DFT results

When tetragonal GaZn2NaTe4 (No. 121) is calculated with r2SCAN, the density is 4.88 g/cm³, the energy above competing phases is 49 meV/atom and the cohesive energy is 2.59 eV/atom.
We ran r2SCAN+U on Li4V7O12 (P-1) and found that its density is 4.39 g/cm³ and its energy above competing phases is 19 meV/atom.
When ZrCu7Al5 (Imm2) is calculated with r2SCAN, the density is 6.33 g/cm³, the energy above competing phases is 9 meV/atom, the cohesive energy is 4.24 eV/atom and the states at Fermi level is 0.26 per eV per atom.
When monoclinic Fe2Ba3O6 (No. 14) is calculated with r2SCAN+U, the density is 4.65 g/cm³ and the energy above competing phases is 77 meV/atom.
In experiments on YSb (Fm-3m), the density is 5.97 g/cm³ (cubic) and the cohesive energy is 911 kJ/mol, or 4.72 eV per atom (heats of formation). We ran r2SCAN on rock-salt yttrium monoantimonide (No. 225) and found that its density is 5.85 g/cm³, its cohesive energy is 4.73 eV/atom and its states at Fermi level is 0.108 per eV per atom.
When rhombohedral HfH2Te (No. 160) is calculated with r2SCAN+rVV10, the density is 9.36 g/cm³, the energy above competing phases is -43 meV/atom and the cohesive energy is 4.09 eV/atom.
When tetragonal Al5AgSe8 (No. 111) is calculated with r2SCAN, the density is 4.14 g/cm³, the energy above competing phases is 11 meV/atom and the cohesive energy is 3.85 eV/atom.
When orthorhombic ZnPtGe (No. 62) is calculated with r2SCAN, the density is 11.62 g/cm³, the energy above competing phases is 87 meV/atom, the cohesive energy is 4.02 eV/atom and the states at Fermi level is 0.23 per eV per atom.